First-principles data

| Compound | System | Functional | Remark | ΔE_seg of Y from the middle of the slab (favorable if < 0) [eV per Y] |
|---|---|---|---|---|
| a free-standing (100) film of 6 cation layers cut from polar orthorhombic (Pca21) HfO2 | polar axis c, 1×2 cell, bare, doped with 1 Y for Hf and 1 interstitial H per 51 Å² cell, dopants in the outermost cation layer | PBEsol on r2SCAN+rVV10 geometries | the same calculation in r2SCAN+rVV10 missed its lab check; the doped film is only metastable; the doped film is only metastable with the dopants in the middle | -1.637 |